CoW (Pm-3m)
functional: r2SCAN
remark: not the ground state
density: 14.94 g/cm^3
mean nearest-neighbor separation: 2.597 angstrom
unit-cell edge length a: 2.999 angstrom
mean W-site bond distance (CN = 8): 2.597 angstrom

LaEr2NC2 (P-3m1)
functional: HSE06
calculated band-gap energy: 0.00 eV

Zr2ZnN (Cmcm)
functional: PBEsol
lowest Γ-point phonon frequency excluding acoustic modes (imaginary reported as negative): 103.9 cm-1

HfFeGa5 (P4/mmm), -2.4% uniaxial strain along [100]
functional: HSE06
density of states within about 0.2 eV of the Fermi energy: 0.245 states/eV per atom
total energy per atom referenced to zero strain: 5.788 meV/atom
uniaxial stress σ (positive in tension): -5.059 GPa

LaPtGe3 (I4mm)
functional: r2SCAN
ΔHf: -0.80 eV per atom

cobalt aluminide (P4/mmm)
functional: r2SCAN
ΔHf: -0.54 eV per atom
experiment: CoAl (Pm-3m): formation enthalpy = -108 kJ/mol, or -0.559 eV/atom

ScTiSi (P4/nmm)
functional: r2SCAN
density: 3.692 g/cm^3
mean nearest-neighbor separation: 2.728 angstrom
unit-cell edge length a: 3.883 angstrom
cell length c: 7.211 angstrom
mean Sc-site bond distance (CN = 5): 2.829 angstrom

HfV2C2 (Immm)
functional: SevenNet-l3i5 (machine-learned potential)
lowest Γ-point phonon frequency excluding acoustic modes (imaginary reported as negative): 110.3 cm-1